{"compound": "Cu2HfP2", "space_group": "P-3m1, No. 164", "method": "DFT-LDA", "density of electronic states g(E) within roughly 0.2 eV on either side of the Fermi level [states/eV per atom]": 0.131}
{"compound": "Bi2ScAlO6", "space_group": "I4/m, No. 87", "method": "GGA-PBEsol", "theoretical bandgap [eV]": 1.15}
{"compound": "ordered Zr0.75Ti0.25Se2", "space_group": "Pmm2, No. 25", "system": "two-dimensional structure, 2L", "method": "vdW-DF-C09", "remark": "doubtful", "conduction band minimum below the vacuum level [eV]": 5.55}
{"compound": "LuVS6", "space_group": "Pm", "system": "sheet, 1 layer", "method": "PET-OMAD-S (machine-learned potential)", "remark": "doubtful: it includes the strain energy of another functional's geometry", "ΔEf [eV per atom]": -0.84}
{"compound": "IrCuAl2", "space_group": "P4/mmm, No. 123", "method": "r²SCAN", "density of electronic states g(E) within roughly 0.4 eV on either side of the Fermi level [states/eV per atom]": 0.254}
{"compound": "TaVO5", "space_group": "P21/m", "method": "HSEsol", "theoretical bandgap [eV]": 3.06}
{"compound": "(0 0 1) trirutile-type Li2TiF6 surface", "system": "8.9 Å thick film", "method": "GGA-PBEsol", "IP [eV]": 8.39}
{"compound": "(1 1 0) tetragonal BaO2 surface", "system": "16.0 Å thick film", "method": "HSE06@PBE", "remark": "doubtful: the cell, or its vacuum, may be too small for this result", "theoretical bandgap [eV]": 3.73}
{"compound": "Hf2ZrSi3N8", "space_group": "P1, No. 1", "method": "PET-OMat-S (machine-learned potential)", "Hill shear modulus [GPa]": 76.03, "Hill Young's modulus EH [GPa]": 196.5, "Γ-point frequency of the computational cell's topmost phonon branch [cm⁻¹]": 897.4, "alloy formation enthalpy from the R3 parent compounds Hf3Si3N8 and Zr3Si3N8 [meV/atom]": 0.228, "polycrystalline Poisson's ratio ν (Hill average)": 0.292, "polycrystalline longitudinal sound velocity [km s⁻¹]": 6.351}
{"compound": "InGa7As8", "space_group": "P1", "system": "neutral Ga vacancy (site 7 of 7), 32-atom cell", "method": "GGA-PBEsol", "theoretical HOMO-LUMO gap [eV]": 0.000}
{"compound": "(0 0 1) face-centered cubic Ti surface", "system": "16.2 Å thick film", "lab value": "Ti (P63/mmc): work function 4.14 eV (contact potential)", "method": "GGA-PBE", "WF [eV]": 4.08}
{"compound": "Nb2MoN3", "space_group": "P-6m2, No. 187", "system": "neutral vacancy on the niobium sublattice (V_Nb), vs. pure elements, 24 atoms/cell", "method": "GGA-PBEsol", "formation energy E_f [eV]": 2.81}
{"compound": "(0 1 0) CdHgZnS3 surface", "space_group": "Cm, No. 8", "system": "8.1 Å thick film", "method": "HSE06@PBE", "theoretical bandgap [eV]": 2.35}
{"compound": "TiSnSe4", "space_group": "Imma, No. 74", "method": "r²SCAN", "density of electronic states g(E) within roughly 0.4 eV on either side of the Fermi level [states/eV per atom]": 0.259}
{"compound": "HfSi5N8", "space_group": "I-4, No. 82", "system": "neutral vacancy on the nitrogen sublattice (V_N) (next to 3 Si), simulation box of 28 atoms", "method": "r²SCAN", "net spin magnetisation per cell [μ_B]": 1, "highest spin magnetic moment among all atomic sites [μ_B]": 0.197}
{"compound": "ordered Ge0.5Si0.5O2", "space_group": "C2221, No. 20", "system": "neutral vacancy on the silicon sublattice (V_Si), simulation box of 24 atoms", "method": "HSE06@PBE", "theoretical HOMO-LUMO gap [eV]": 2.423, "net spin magnetisation per cell [μ_B]": 4, "highest spin magnetic moment among all atomic sites [μ_B]": 0.585}
{"compound": "CrGeTe2", "space_group": "Pnnm", "method": "HSE", "theoretical bandgap [eV]": 0.00}
{"compound": "InBr", "system": "two-dimensional structure", "method": "BLYP", "conduction band minimum below the vacuum level [eV]": 2.46}
{"compound": "ordered Sn0.25Ge0.75S2", "space_group": "I-42m, No. 121", "method": "r²SCAN+D3(BJ)-ATM", "ε(0)": 8.8}
{"compound": "Al2PAs", "space_group": "R3m", "system": "(11-20) surface, 7.9 Å film", "method": "PBE+D3(BJ)", "IP [eV]": 5.56}
{"compound": "MoSTe", "space_group": "P63mc, No. 186", "system": "two-dimensional structure, 4L", "method": "PBE+D3(BJ)", "cleaving energy [J/m²]": 0.87}
{"compound": "(1 0 0) ordered CdS0.6Se0.4 surface", "space_group": "I-4m2, No. 119", "system": "4.2 Å thick film", "method": "r²SCAN", "conduction band minimum below the vacuum level [eV]": 3.72}
{"compound": "Mo5As4", "space_group": "I4/m", "system": "(110) surface, 13.7 Å film", "method": "GGA-PBE", "nearest-neighbor distance averaged over all atoms [Å]": 2.536, "film thickness t from the outermost nuclear positions [Å]": 11.72, "shortest interatomic distance d_min [Å]": 2.501}
{"compound": "TiSnTaS6", "space_group": "R3, No. 146", "method": "PET-OMAD-S (machine-learned potential)", "remark": "doubtful: it includes the strain energy of another functional's geometry", "ΔEf [eV per atom]": -0.92}